When V migration by the interstitial mechanism in Ta2AlC in P63/mmc is calculated with PBEsol on r²SCAN geometries, the transition-state vanadium magnetic moment is 0 Bohr magnetons.